First-principles data

Compound & Space group & Case & Functional & Hole mobility along the highest-mobility axis (full matrix elements) [cm2/V·s] & μ$_p$ in the basal plane of a uniaxial (tetragonal, trigonal or hexagonal) crystal [cm2/V·s] & μ$_h$ along c (tetragonal, trigonal or hexagonal) [cm2/V·s] & Weighted hole mobility μ(m*$_{DOS}$/m$_e$)^(3/2) [cm2/V·s] & Momentum scattering time of holes [fs] & Magnitude of the Seebeck coefficient at a hole concentration of 10¹⁸ cm⁻³ in that model [uV/K] \\
\hline
chalcopyrite copper aluminum selenide & I$\bar{4}$2d, tetragonal & carriers: holes & PBEsol, with HSE06's band energies & 160 & 84 & 160 & 75 & 52 & 430 \\